Calculated properties

GAM run on cubic Ba2OsInO6 (#225), neutral point defect V_O, 40-atom supercell, elemental reference states (remark: not the ground state; doubtful: it includes the strain energy of another functional's geometry) finished: defect formation enthalpy ΔHf = 3.66 eV
vdW-DF-cx run on CuFeSe2 (P-42m), Pt substituting for Cu (6-fold site), 1 in 8 (remark: doubtful) finished: total spin magnetic moment of the cell = 0.001 μB, largest local magnetic moment (spin contribution) = 3.126 μB
r2SCAN meta-GGA run on cubic CrMn2Ni (#225) (remark: doubtful) finished: near-Fermi-level density of states (DOS, window half-width ≈ 0.4 eV) = 0.649 states/eV per atom, spin polarisation in the vicinity of the Fermi level = -7.50 %, largest local magnetic moment (spin contribution) = 3.795 μB
vdW-DF2 run on monoclinic Sr2Co2O5 (#8), point defect Rh_Co (site 1 of 2), 1 out of 8 finished: near-Fermi-level density of states (DOS, window half-width ≈ 0.4 eV) = 0.585 states/eV per atom, spin polarisation in the vicinity of the Fermi level = -42.13 %, total spin magnetic moment of the cell = 14.2 μB, largest local magnetic moment (spin contribution) = 1.979 μB
N12 run on ScSbSeTe2, point defect Br_Se in a sheet, 1 out of 4 finished: workfunction = 3.86 eV
TM run on Li11PbNb4O16 (P2) finished: calculated width of the largest electronic gap close to EF = 0.990 eV, calculated energy of the lowest unoccupied state relative to the highest occupied state = 0.597 eV
HSE06 hybrid DFT run on monoclinic Li2MgZrSeS3 (#6) finished: calculated band gap = 1.43 eV
DFT (PBEsol) run on NbRu2Zn (Immm) finished: average volume per atom = 14.3 A^3/atom
r²SCAN+SOC run on orthorhombic Y5Ge3 (#69), neutral point defect V_Ge (9-fold site), in the yttrium-rich limit, using a cell of 32 atoms (remark: doubtful: it includes the strain energy of another functional's geometry) finished: defect formation enthalpy ΔHf = 0.86 eV
r2SCAN meta-GGA run on Pt2PdSi4 (R-3m), neutral Si interstitial, 28-atom cell, from the pure elements finished: defect formation enthalpy ΔHf = 1.11 eV
DFT (PBEsol) run on orthorhombic BaPdSe2 (#63) finished: bulk modulus B0 = 39 GPa
HSE06 hybrid DFT run on tetragonal Pt9CuZn2 (#123) finished: near-Fermi-level density of states (DOS, window half-width ≈ 0.4 eV) = 0.613 states/eV per atom
HSE06 hybrid DFT run on orthorhombic Hg4ZnSe2Te3 (100) surface (#44), 8.9 Å slab finished: calculated band gap = 1.21 eV
HSE06 hybrid DFT run on hexagonal PtCu3 (0001) surface (#194), 6.3 Å slab finished: near-Fermi-level density of states (DOS, window half-width ≈ 0.2 eV) = 0.261 states/eV per atom
MEAM (force field) run on tetragonal VNi (110) surface (#123), 5.3 Å slab finished: E_surf = 2.12 J/m²
DFT-LDA run on orthorhombic TaNb2 (#65) finished: near-Fermi-level density of states (DOS, window half-width ≈ 0.2 eV) = 1.492 states/eV per atom